* Ga (Cmce), +2% uniaxial strain along [010]: PET-OMat-S (machine-learned potential) strain energy E_s 1.716 meV per atom, uniaxial stress (tension positive) 1.351 GPa
* Si₃C₅, two-dimensional crystal, in-plane strain: +0.8%, biaxial: r2SCAN meta-GGA strain energy E_s 1.847 meV per atom, mean normal membrane stress (tension positive) 2.321 N/m
* Cs₂TlBiBr₆ (Fm3̄m, No. 225), (001)-plane biaxial strain: -0.75%: DFT (PBE) strain energy E_s 0.622 meV per atom, avg. in-plane stress (+ = tension) -0.277 GPa
* ordered Na₂S₀.₅Se₀.₅ (P4/mmm, No. 123), (001)-plane biaxial strain: -1%: DFT (PBEsol) strain energy E_s 1.284 meV per atom, avg. in-plane stress (+ = tension) -0.580 GPa
* Nb₂Mo₄IrPt (Pm, No. 6), under uniaxial strain of -1.6% in the [010] direction: PET-OMAD-S (machine-learned potential) strain energy E_s 4.635 meV per atom, uniaxial stress (tension positive) -5.952 GPa
* NbWO₅ (Amm2, No. 38), (001)-plane biaxial strain: +2.4%: SevenNet-0 (machine-learned potential) strain energy E_s 19.13 meV per atom, avg. in-plane stress (+ = tension) 8.468 GPa
* BaSrRu₂O₆ (Amm2, No. 38), +1% biaxial strain in (010), no Poisson relaxation: SevenNet-l3i5 (machine-learned potential) strain energy E_s 2.509 meV per atom, avg. in-plane stress (+ = tension) 3.006 GPa
* BaCaTi2O6 (P4/mmm), -1% uniaxial strain along [001]: DFT (PBE) strain energy E_s 1.012 meV per atom, uniaxial stress (tension positive) -2.658 GPa
* cubic BaTiO3 (Pm-3m), +3% uniaxial strain along [111], other dimensions held: DFT-LDA strain energy E_s 12.48 meV per atom, uniaxial stress (tension positive) 10.44 GPa
* Hg2Zn5S6Te (R3m), +2% biaxial strain in the (0001) plane: DFT-LDA strain energy E_s 5.944 meV per atom, avg. in-plane stress (+ = tension) 2.154 GPa
* Ga3AlP3As (Cm), +1% biaxial strain in the (001) plane: PET-OMat-S+D3(BJ) (machine-learned potential) strain energy E_s 1.900 meV per atom, avg. in-plane stress (+ = tension) 1.435 GPa
* TiCrCo₄ (F4̄3m, No. 216), (001)-plane biaxial strain: -1.5%: MACE-MPA-0 (machine-learned potential) strain energy E_s 4.518 meV per atom, avg. in-plane stress (+ = tension) -4.008 GPa
* NbReGe2Si2 (Cm), +0.5% biaxial strain in the (001) plane: MACE-MPA-0 (machine-learned potential) strain energy E_s 0.731 meV per atom, avg. in-plane stress (+ = tension) 1.583 GPa
* ordered AlAs₀.₅Sb₀.₅ (P4̄m2, No. 115), under uniaxial strain of +1% in the [110] direction: PBE+D3(BJ) strain energy E_s 0.494 meV per atom, uniaxial stress (tension positive) 0.633 GPa
* bismuth oxide (Fd3̄m, No. 227), (111)-plane biaxial strain: +1%: r²SCAN+D3(BJ) strain energy E_s 0.554 meV per atom, avg. in-plane stress (+ = tension) 0.768 GPa
* chalcopyrite In₀.₅Ga₀.₅P, (001)-plane biaxial strain: +3%: PET-OMAD-S (machine-learned potential) strain energy E_s 11.59 meV per atom, avg. in-plane stress (+ = tension) 2.666 GPa